Calculated properties

Calculations on the reaction Ru(dmbd)* → Ru(CH3C(CH)C(CH2)CH3)* + H* on Ru(10-11) (dmbd: 2,3-dimethylbutadiene) with harmonic transition-state theory on rev-vdW-DF2 (remark: this method missed its lab check on barriers) yield a log10 of the rate constant of the forward reaction in s⁻¹ at 200 °C of 9.0, a log10 of the rate constant of the forward reaction in s⁻¹ at 300 °C of 9.7, a log10 of the rate constant of the forward reaction in s⁻¹ at 400 °C of 10.2 and a log10 of the reverse rate coefficient in s⁻¹ per surface site at 300 °C, for unit coverages of the reacting species of 5.3.